Computed values

C₄Cu₄N₄S₂SeTe (Cm) by r²SCAN+SOC (remark: doubtful: it includes the strain energy of another functional's geometry) -> mixing enthalpy with respect to Pm Cu₂C₂N₂SeS and Pm Cu₂C₂N₂TeS 1.656 meV atom⁻¹